First-principles data

When AgAlGeS4 (I-4) ([001] axis strained uniaxially by -1%) is calculated with SCAN0, the calculated smallest valence-to-conduction band gap at the same k-point is 4.336 eV and the median photon energy hν for optical transitions is 7.885 eV.
When InAl2As3 (Imm2) is calculated with GW (G0W0@PBE), the calculated smallest valence-to-conduction band gap at the same k-point is 1.916 eV.
We ran LDA on CSi5 (C222) (+4.5% biaxial strain parallel to (010), zero out-of-plane strain) (remark: doubtful: the gap is so narrow that the bands may be crossed or inverted) and found that its calculated smallest valence-to-conduction band gap at the same k-point is 0.055 eV.
When C24F16N2 (P21/c) is calculated with HSE06+D3(BJ), the calculated smallest valence-to-conduction band gap at the same k-point is 2.481 eV.
When C4H5NO4S (P-1) (-1% (100) biaxial strain) is calculated with HSE06+D3(BJ), the calculated smallest valence-to-conduction band gap at the same k-point is 4.906 eV.
We ran evGW@r2SCAN on Cs3SF (Pm-3m) and found that its calculated smallest valence-to-conduction band gap at the same k-point is 4.508 eV.
We ran HSEsol on LuCuMgAs2 (P3m1) and found that its calculated smallest valence-to-conduction band gap at the same k-point is 1.929 eV.
We ran MN12-SX on ordered Mg0.25Hg0.25Zn0.5Te (Amm2) and found that its calculated smallest valence-to-conduction band gap at the same k-point is 1.335 eV.
When K2TeCl4Br2 (I4/mmm) is calculated with HSE06, the calculated smallest valence-to-conduction band gap at the same k-point is 3.271 eV and the hole effective mass (harmonic mean over directions) is 1.315 m_0.
We ran LDA on As4GeS8 (F-43m) (at 3 GPa) and found that its calculated smallest valence-to-conduction band gap at the same k-point is 1.236 eV.
We ran LDA on InAlPAs (P3m1) (-1.5% uniaxial strain along [1-100]) and found that its calculated smallest valence-to-conduction band gap at the same k-point is 0.708 eV.
When InGa3P2Sb2 (Cmm2) is calculated with B3PW91, the calculated smallest valence-to-conduction band gap at the same k-point is 0.814 eV.